DFT results

O at an interstitial site in amorphous In-Zn oxide (In:Zn = 5:1 at. ratio), at a site where it rests at charge 0 as a peroxide ion, with O bonded to In at 2.31 Å, In at 2.36 Å, In at 2.42 Å, and O bonded to Zn at 2.06 Å, In at 2.20 Å, In at 2.39 Å by HSE (remark: a learned potential made the glass; not checked against measurements, and a related check on crystals missed; a single hole may be bound too weakly; one site in one model; a lower form of another sort isn't counted) => effective U of the defect -1.13 eV